Crystal, Symmetry, Functional, Result
SrCaYCu2Si2S, "R3m, no. 160", r²SCAN, formation energy from the elements -1.0 eV per atom
Ba2PdO3, Immm, "r²SCAN+rVV10 with the gap of HSE06, with independent particles", Im(ñ) of the film at 193 nm 1.03; film RI at 193 nm 2.24